DFT results

crystal & space group & case & method & ²⁵Mg NQCC [MHz] & local spin population from Voronoi analysis [electrons] \\
\hline
MgO & Fm-3m & Ni on Mg's site, charge -1, spin 1/2, about D2h symmetry, nucleus: Mg with 6 O at 1.99 to 2.12 Å, 4.23 Å from the atom with the most spin, mean of 2 alike & DD-PBE0 on HSE06 geometries & -5.86 & 0.001 \\